Simulation summary

cubic BN (F-43m) with Si/(Si+N) = 3.12% (2.7×10²¹ cm⁻³), periodic array of neutral dopants, at the undoped r2SCAN lattice, site symmetry 3m, no spin-orbit coupling by LAK on r2SCAN geometries (remark: not checked against measurements; another form is close in energy, and other methods may prefer it) -> calculated center energy of the second-lowest majority-spin in-gap band relative to Ev 1.84 eV, calculated bottom of the second-lowest in-gap impurity band in the majority-spin channel, referenced to the valence band maximum 1.66 eV, calculated upper edge of the second-lowest majority-spin in-gap impurity band relative to the VBM 2.07 eV, filling of the second-lowest spin-majority impurity band within the gap 100 %, share on Si of the second-lowest majority-spin impurity band in the gap 26 %, site-projected weight on the neighbors of Si (second in-gap impurity band from the bottom, majority spin) 31 %
C-doped AlN (P63mc, 1.39% of Al sites substituted, 6.7×10²⁰ cm⁻³), periodic array of neutral dopants, at the undoped r2SCAN lattice, site symmetry m, no spin-orbit coupling by TASK on r2SCAN geometries (remark: not checked against measurements; another form is close in energy, and other methods may prefer it) -> calculated center energy of the second-lowest majority-spin in-gap band relative to Ev 2.99 eV, calculated bottom of the second-lowest in-gap impurity band in the majority-spin channel, referenced to the valence band maximum 2.98 eV, calculated upper edge of the second-lowest majority-spin in-gap impurity band relative to the VBM 3.00 eV, filling of the second-lowest spin-majority impurity band within the gap 100 %, share on C of the second-lowest majority-spin impurity band in the gap 52 %, site-projected weight on the neighbors of C (second in-gap impurity band from the bottom, majority spin) 25 %
crystalline GaAlAs2 (P-4m2) with 3.4×10²⁰ cm⁻³ of O impurities at 1.56% As-site occupancy, ordered alloy, periodic array of neutral dopants, at the undoped r2SCAN lattice, site symmetry mm2, no spin-orbit coupling by r2SCAN (remark: not checked against measurements; another form is close in energy, and other methods may prefer it) -> calculated center energy of the second-lowest majority-spin in-gap band relative to Ev 1.43 eV, calculated bottom of the second-lowest in-gap impurity band in the majority-spin channel, referenced to the valence band maximum 1.32 eV, calculated upper edge of the second-lowest majority-spin in-gap impurity band relative to the VBM 1.62 eV, filling of the second-lowest spin-majority impurity band within the gap 0.0 %, share on O of the second-lowest majority-spin impurity band in the gap 4 %, site-projected weight on the neighbors of O (second in-gap impurity band from the bottom, majority spin) 45 %
4H-SiC (P63mc) doped with zinc to 1.3×10²¹ cm⁻³ (2.78% of the carbon sites), periodic array of neutral dopants, site beside 4 Si (hexagonal), at the undoped r2SCAN lattice, site symmetry 3m, no spin-orbit coupling by TASK on r2SCAN geometries (remark: not checked against measurements; another form is close in energy, and other methods may prefer it) -> calculated center energy of the second-lowest majority-spin in-gap band relative to Ev 1.62 eV, calculated bottom of the second-lowest in-gap impurity band in the majority-spin channel, referenced to the valence band maximum 1.40 eV, calculated upper edge of the second-lowest majority-spin in-gap impurity band relative to the VBM 2.34 eV, filling of the second-lowest spin-majority impurity band within the gap 81 %, share on Zn of the second-lowest majority-spin impurity band in the gap 29 %, site-projected weight on the neighbors of Zn (second in-gap impurity band from the bottom, majority spin) 29 %
HfS2 (P-3m1) with V on 11.1% of the Hf sites (1.7×10²¹ cm⁻³), bulk layered crystal, periodic array of neutral dopants, at the undoped r2SCAN+rVV10 lattice, no spin-orbit coupling by HSE06 on r2SCAN+rVV10 geometries (remark: not checked against measurements) -> calculated center energy of the second-lowest majority-spin in-gap band relative to Ev 1.28 eV, calculated bottom of the second-lowest in-gap impurity band in the majority-spin channel, referenced to the valence band maximum 1.17 eV, calculated upper edge of the second-lowest majority-spin in-gap impurity band relative to the VBM 1.34 eV, filling of the second-lowest spin-majority impurity band within the gap 0.0 %, share on V of the second-lowest majority-spin impurity band in the gap 77 %, site-projected weight on the neighbors of V (second in-gap impurity band from the bottom, majority spin) 9 %
heavily vanadium-doped β-Ga2O3 (C2/m) with dopants occupying 4.17% of the gallium sites (1.6×10²¹ atoms/cm³), periodic array of neutral dopants, site beside 6 O, at the undoped r2SCAN lattice, site symmetry m, no spin-orbit coupling by LAK on r2SCAN geometries (remark: not checked against measurements) -> calculated center energy of the second-lowest majority-spin in-gap band relative to Ev 2.25 eV, calculated bottom of the second-lowest in-gap impurity band in the majority-spin channel, referenced to the valence band maximum 2.23 eV, calculated upper edge of the second-lowest majority-spin in-gap impurity band relative to the VBM 2.28 eV, filling of the second-lowest spin-majority impurity band within the gap 100 %, share on V of the second-lowest majority-spin impurity band in the gap 85 %, site-projected weight on the neighbors of V (second in-gap impurity band from the bottom, majority spin) 10 %
3C-SiC (F-43m) with Tl on 6.25% of the C sites (3.0×10²¹ cm⁻³), periodic array of neutral dopants, at the undoped r2SCAN lattice, no spin-orbit coupling by LAK on r2SCAN geometries (remark: not checked against measurements; its carriers are neither clearly free nor bound; the valence band edge is ill-defined) -> calculated center energy of the second-lowest majority-spin in-gap band relative to Ev 1.51 eV, calculated bottom of the second-lowest in-gap impurity band in the majority-spin channel, referenced to the valence band maximum 1.20 eV, calculated upper edge of the second-lowest majority-spin in-gap impurity band relative to the VBM 1.94 eV, filling of the second-lowest spin-majority impurity band within the gap 100 %, share on Tl of the second-lowest majority-spin impurity band in the gap 31 %, site-projected weight on the neighbors of Tl (second in-gap impurity band from the bottom, majority spin) 24 %
3C-SiC (F-43m) with Zn on 1.56% of the C sites (7.6×10²⁰ cm⁻³), periodic array of neutral dopants, at the undoped r2SCAN lattice, no spin-orbit coupling by TASK on r2SCAN geometries (remark: not checked against measurements) -> calculated center energy of the second-lowest majority-spin in-gap band relative to Ev 1.46 eV, calculated bottom of the second-lowest in-gap impurity band in the majority-spin channel, referenced to the valence band maximum 1.30 eV, calculated upper edge of the second-lowest majority-spin in-gap impurity band relative to the VBM 1.63 eV, filling of the second-lowest spin-majority impurity band within the gap 100 %, share on Zn of the second-lowest majority-spin impurity band in the gap 28 %, site-projected weight on the neighbors of Zn (second in-gap impurity band from the bottom, majority spin) 27 %
W-substituted rutile GeO2 (P42/mnm) ([W] = 1.5×10²¹ cm⁻³, 4.17% of Ge sites), periodic array of neutral dopants, at the undoped r2SCAN lattice, site symmetry mmm, no spin-orbit coupling by HSE06 on r2SCAN geometries (remark: not checked against measurements; another form is close in energy, and other methods may prefer it) -> calculated center energy of the second-lowest majority-spin in-gap band relative to Ev 3.02 eV, calculated bottom of the second-lowest in-gap impurity band in the majority-spin channel, referenced to the valence band maximum 2.99 eV, calculated upper edge of the second-lowest majority-spin in-gap impurity band relative to the VBM 3.06 eV, filling of the second-lowest spin-majority impurity band within the gap 100 %, share on W of the second-lowest majority-spin impurity band in the gap 70 %, site-projected weight on the neighbors of W (second in-gap impurity band from the bottom, majority spin) 20 %